{"compound": "(11-20) nickel trialuminide surface", "space_group": "R-3m", "system": "7.2 Å film", "method": "DFT-PBE", "mean nearest-neighbour distance [Å]": 2.495, "slab thickness between the outermost nuclei [Å]": 5.696, "minimum distance between any two atoms [Å]": 2.339}
{"compound": "indium(II) sulfide", "space_group": "C2/m", "system": "atomically thin sheet, 1 layer", "method": "PBE+D3(BJ)", "mean nearest-neighbour distance [Å]": 2.541, "thickness between the outermost atoms [Å]": 3.149, "lattice parameter a [Å]": 3.913, "cell parameter along the b axis [Å]": 11.01}
{"compound": "(101) HfSnO4 surface", "space_group": "I4_1/amd", "system": "9.7 Å film", "method": "DFT-PBE", "mean nearest-neighbour distance [Å]": 1.974, "slab thickness between the outermost nuclei [Å]": 8.336, "minimum distance between any two atoms [Å]": 1.912}
{"compound": "Bi2Sb2S3Te3", "space_group": "Cm", "system": "atomically thin sheet, 2 layers", "method": "PBE+D3(BJ)", "mean nearest-neighbour distance [Å]": 2.771, "thickness between the outermost atoms [Å]": 17.42, "mean interlayer distance [Å]": 9.874}
{"compound": "(11-20) In2PSb surface", "space_group": "R-3m", "system": "6.0 Å film", "method": "DFT-PBE", "mean nearest-neighbour distance [Å]": 2.750, "slab thickness between the outermost nuclei [Å]": 4.137, "minimum distance between any two atoms [Å]": 2.624}
{"compound": "(010) orthorhombic palladium monosilicide surface", "system": "6.9 Å film", "method": "DFT-PBE", "mean nearest-neighbour distance [Å]": 2.399, "slab thickness between the outermost nuclei [Å]": 4.928, "minimum distance between any two atoms [Å]": 2.373}
{"compound": "(10-10) VMoAs2 surface", "space_group": "P-3m1", "system": "8.6 Å film", "method": "DFT-PBE", "mean nearest-neighbour distance [Å]": 2.453, "slab thickness between the outermost nuclei [Å]": 7.750, "minimum distance between any two atoms [Å]": 2.380}
{"compound": "(001) KSbSe2 surface", "space_group": "P2/c", "system": "6.3 Å film", "method": "DFT-PBE", "mean nearest-neighbour distance [Å]": 2.756, "slab thickness between the outermost nuclei [Å]": 3.442, "minimum distance between any two atoms [Å]": 2.502}
{"compound": "AlCu", "system": "(100) film, about 9 Å thick, with Ni for the outermost Al", "method": "DFT-PBEsol", "mean nearest-neighbour distance [Å]": 2.441, "thickness between the outermost atoms [Å]": 7.225, "nearest-neighbor distance between a substituted site and the rest of the film [Å]": 2.384}
{"compound": "(100) BiCuSeO surface", "space_group": "P4/nmm", "system": "7.9 Å film", "method": "DFT-PBE", "mean nearest-neighbour distance [Å]": 2.290, "slab thickness between the outermost nuclei [Å]": 6.085, "minimum distance between any two atoms [Å]": 2.138}
{"compound": "(111) L12 Au3Cu surface", "system": "4.6 Å film", "method": "DFT-PBEsol", "mean nearest-neighbour distance [Å]": 2.693, "slab thickness between the outermost nuclei [Å]": 2.435, "minimum distance between any two atoms [Å]": 2.693}
{"compound": "(110) plumbous chloride surface", "space_group": "Fm-3m", "system": "12.2 Å film", "method": "DFT-PBEsol", "mean nearest-neighbour distance [Å]": 2.862, "slab thickness between the outermost nuclei [Å]": 9.814, "minimum distance between any two atoms [Å]": 2.784}
{"compound": "(0001) Fe4Co surface", "space_group": "R-3m", "system": "8.2 Å film", "method": "DFT-PBE", "mean nearest-neighbour distance [Å]": 2.374, "slab thickness between the outermost nuclei [Å]": 7.125, "minimum distance between any two atoms [Å]": 2.336}
{"compound": "(110) RuNiAl2 surface", "space_group": "P4/mmm", "system": "12.6 Å film", "method": "DFT-PBEsol", "mean nearest-neighbour distance [Å]": 2.493, "slab thickness between the outermost nuclei [Å]": 10.54, "minimum distance between any two atoms [Å]": 2.416}
{"compound": "(001) low-temperature Ni3Sn2 surface", "system": "16.4 Å film", "method": "DFT-PBE", "mean nearest-neighbour distance [Å]": 2.544, "slab thickness between the outermost nuclei [Å]": 14.88, "minimum distance between any two atoms [Å]": 2.445}
{"compound": "(10-10) NbCu surface", "space_group": "P6_3/mmc", "system": "6.9 Å film", "method": "DFT-PBEsol", "mean nearest-neighbour distance [Å]": 2.359, "slab thickness between the outermost nuclei [Å]": 4.569, "minimum distance between any two atoms [Å]": 2.227}
{"compound": "(110) lithium fluoride surface", "system": "12.9 Å film", "method": "DFT-r2SCAN", "mean nearest-neighbour distance [Å]": 1.941, "slab thickness between the outermost nuclei [Å]": 11.21, "minimum distance between any two atoms [Å]": 1.872}
{"compound": "(010) Zr2CSi surface", "space_group": "Pmc2_1", "system": "15.1 Å film", "method": "DFT-PBEsol", "mean nearest-neighbour distance [Å]": 2.335, "slab thickness between the outermost nuclei [Å]": 13.87, "minimum distance between any two atoms [Å]": 2.143}
{"compound": "(010) In2GaAl2P5 surface", "space_group": "Cm", "system": "4.0 Å film", "method": "DFT-PBE", "mean nearest-neighbour distance [Å]": 2.352, "slab thickness between the outermost nuclei [Å]": 2.827, "minimum distance between any two atoms [Å]": 2.299}
{"compound": "(11-20) MgLa2TiO6 surface", "space_group": "R-3", "system": "5.6 Å film", "method": "DFT-PBEsol", "mean nearest-neighbour distance [Å]": 1.985, "slab thickness between the outermost nuclei [Å]": 4.831, "minimum distance between any two atoms [Å]": 1.826}
{"compound": "(001) WSBr surface", "space_group": "F-43m", "system": "15.1 Å film", "method": "DFT-PBE", "mean nearest-neighbour distance [Å]": 2.492, "slab thickness between the outermost nuclei [Å]": 12.90, "minimum distance between any two atoms [Å]": 2.331}
{"compound": "(001) scheelite-type calcium molybdenum oxide surface", "space_group": "I4_1/a", "system": "8.7 Å film", "method": "DFT-PBE", "mean nearest-neighbour distance [Å]": 1.887, "slab thickness between the outermost nuclei [Å]": 7.680, "minimum distance between any two atoms [Å]": 1.761}
{"compound": "(110) rutile germanium(IV) oxide surface", "space_group": "P4_2/mnm", "system": "12.5 Å film", "method": "DFT-PBEsol", "mean nearest-neighbour distance [Å]": 1.858, "slab thickness between the outermost nuclei [Å]": 12.04, "minimum distance between any two atoms [Å]": 1.812}
{"compound": "(10-10) AgLiCl2 surface", "space_group": "R-3m", "system": "6.4 Å film", "method": "DFT-r2SCAN", "mean nearest-neighbour distance [Å]": 2.380, "slab thickness between the outermost nuclei [Å]": 6.170, "minimum distance between any two atoms [Å]": 2.237}